First-principles data

* ZrSi2 (space group Cmcm), off-stoichiometric, +0.2 at.% Zr: RPBE + transition-state theory with r²SCAN vibrations (remark: the same calculation in r2SCAN missed its lab check on diffusion in compounds; a lower path may exist) diffusion activation energy Q of Si in the c direction at 300 °C (net atomic transport, not tracer) 0.34 eV, log10 D_Si (cm²/s) at 100 °C, ∥ c, net transport, not tracer -9.4, log10 D_Si (cm²/s) at 300 °C, ∥ c, net transport, not tracer -7.8, log10 D_Si (cm²/s) at 400 °C, ∥ c, net transport, not tracer -7.4